Simulation summary

We ran r2SCAN+rVV10 on C14H9IN4O2 (space group P21) and found that its splitting of the top two valence bands is 0.28 eV. When Hg2PbRb2Te4 (space group C2/m) is calculated with r2SCAN+rVV10, the barycentre of the filled part of the Hg 5d band referenced to the valence band edge E_v is -6.91 eV, the Te 5s electron count per atom (filled states) is 1.9, the barycentre of the filled part of the Te 5s band referenced to the valence band edge E_v is -10.58 eV, the Te 5p electron count per atom (filled states) is 4.8 and the barycentre of the filled part of the Te 5p band referenced to the valence band edge E_v is -1.75 eV. We ran r2SCAN+U on KCeCoF6 (space group P-31c) and found that its NN Co–F separation is 2.06 Å, its NN Ce–F separation is 2.32 Å and its NN K–F separation is 2.65 Å. When C16H13BrO2 (space group P21) is calculated with r2SCAN with spin–orbit coupling, the valence-band spin-splitting energy is 3 meV, the linear-in-k valence-band spin-splitting parameter is 0.06 eV Å and the conduction-band spin splitting is 0.00 meV. We ran r²SCAN on Ta3GeC2 (space group P63/mmc) and found that its D(E_F) is 0.36 per eV per atom. When Sn2In2CaBa (space group P-3m1) is calculated with r²SCAN, the bulk modulus B_0 is 37 GPa. When CsV3O12Te2 (space group P63) is calculated with HSE06, the calculated lowest direct bandgap is 4.13 eV, the calculated electronic band gap E_g with SOC included is 4.11 eV and the calculated direct gap E_g,dir with spin-orbit coupling included is 4.11 eV. When YI3O9 (space group P21/c) is calculated with r²SCAN, the NN I–O separation is 1.80 Å and the NN Y–O separation is 2.29 Å. We ran r²SCAN on BaGa2GeO6 (space group C2/c) and found that its r2SCAN-calculated gap in the absence of spin-orbit effects is 3.15 eV. We ran r²SCAN on Co2UGe2 (space group I4/mmm) and found that its Fermi-level DOS projected onto U 6d orbitals (per eV per U atom) is 0.30, its Fermi-level DOS projected onto U 5f orbitals (per eV per U atom) is 0.84, its Fermi-level DOS projected onto Co 3d orbitals (per eV per Co atom) is 0.44, its Fermi-level DOS projected onto Ge 4s orbitals (per eV per Ge atom) is 0.021 and its Fermi-level DOS projected onto Ge 4p orbitals (per eV per Ge atom) is 0.15. We ran r²SCAN on CuMg3Y3Ge2 (space group P-62m) and found that its atomic volume is 21 A^3/atom. When TlCoTc2O8 (space group C2/m) is calculated with r2SCAN+U, the N(E_F) with SOC is 0.24 per eV per atom. We ran r²SCAN on FeVSc (space group Imma) and found that its atomic volume is 16 A^3/atom. When La4YMg2 (space group R-3m) is calculated with r²SCAN, the distance between nearest lanthanum atoms is 3.30 Å, the NN La–Mg separation is 3.40 Å and the NN Y–Mg separation is 3.44 Å. We ran r²SCAN on Sn2Ni6P (space group P-62m) and found that its Fermi-level DOS projected onto Ni 3d orbitals (per eV per Ni atom) is 0.23, its Fermi-level DOS projected onto Sn 5s orbitals (per eV per Sn atom) is 0.040, its Fermi-level DOS projected onto Sn 5p orbitals (per eV per Sn atom) is 0.17 and its Fermi-level DOS projected onto P 3p orbitals (per eV per P atom) is 0.16. When LiMnP (space group P4/nmm) is calculated with r2SCAN shifted to the HSE06 gap, the zero-frequency electronic refractive index is 3.10, the clamped-ion dielectric permittivity ε(∞) is 9.59, the refractive index at 589 nm is 3.79, the birefringence in the long-wavelength limit is 0.441, the 589 nm birefringence is 0.561 and the photon energy hν at the 1 per micron onset of direct absorption is 1.84 eV. When Ca6P3F (space group Cmc21) is calculated with r2SCAN+rVV10, the avg. Bader charge (Ca) is 1.35 e, the avg. Bader charge (P) is -2.38 e and the avg. Bader charge (F) is -0.95 e. When Ir4CaB4 (space group P42/n) is calculated with r²SCAN, the C16 is 32.8 GPa. When Ga4Au3CuSr2 (space group P-4m2) is calculated with r²SCAN, the NN Au–Ga separation is 2.55 Å, the NN Cu–Ga separation is 2.55 Å and the NN Sr–Au separation is 3.39 Å. When GaZn4Ca5 (space group P4/mmm) is calculated with r²SCAN, the ω_p is 5.66 eV, the root-mean-square Fermi velocity is 7.16 ×10⁵ m/s, the λ × ρ_0 is 11.7 ×10⁻¹⁶ Ω m², the min. plasma freq. is 5.27 eV, the largest principal plasma frequency is 5.84 eV and the ρ × λ (best axis) is 11.0 ×10⁻¹⁶ Ω m². When Ra(OH)2·3H2O (space group Pnma) is calculated with r2SCAN+rVV10, the E_form is -1.4 eV per atom. We ran r²SCAN on dimolybdenum nitride (space group Pmm2) and found that its NN Mo–N separation is 2.08 Å. We ran r²SCAN on Ni2PtAu (space group Pmmm) and found that its magnetic polarization J is 0.42 T and its P(E_F) is -67 %. When KSbPo2 (space group C2/c) is calculated with r2SCAN+rVV10, the E_form is -0.4 eV per atom. Experiment gives GdF3 (Pnma) a band gap of 11.0 eV (film). When beta-YF3-type gadolinium fluoride is calculated with HSE06, the calculated E_g is 9.7 eV. We ran r²SCAN on zirconium digermanide (space group Fddd) and found that its distance between nearest germanium atoms is 2.72 Å and its NN Zr–Ge separation is 2.76 Å. We ran r²SCAN on AgSe2 (space group Pnnm) and found that its unscreened intraband plasma energy is 4.55 eV, its smallest principal Drude plasma energy ħω_p is 4.14 eV, its position of the lowest plasmon resonance is 16.23 eV, its absorptance averaged over the solar spectrum in the opaque limit is 54 %, its visible light transmittance of a 10 nm film is 70 % and its spectral width of the indefinite-permittivity range is 0.00 eV. When SnPdNd (space group Pnma) is calculated with r²SCAN, the bulk modulus B_0 is 91 GPa. When Co6HfSi4 (space group P-6m2) is calculated with r²SCAN, the E_form is -0.5 eV per atom. When RuMnLa (space group Imma) is calculated with r²SCAN, the unscreened intraband plasma energy is 2.80 eV, the smallest principal Drude plasma energy ħω_p is 2.10 eV, the position of the lowest plasmon resonance is 13.07 eV, the absorptance averaged over the solar spectrum in the opaque limit is 42 %, the visible light transmittance of a 10 nm film is 19 % and the spectral width of the indefinite-permittivity range is 0.00 eV. We ran r2SCAN+rVV10 on InLaBa2Te5 (space group Cmc21) and found that its principal EFG component V_zz at the La site is 1.66 ×10²¹ V/m², its EFG asymmetry parameter η at the La site is 0.31, its magnitude of the La quadrupole coupling constant is 8.25 MHz, its highest pure quadrupole resonance frequency of lanthanum is 1.75 MHz, its principal EFG component V_zz at the In site is -7.26 ×10²¹ V/m² and its EFG asymmetry parameter η at the In site is 0.94. We ran r²SCAN on ZrIn2S3 (space group P21/m) and found that its r2SCAN-calculated gap in the absence of spin-orbit effects is 0.22 eV.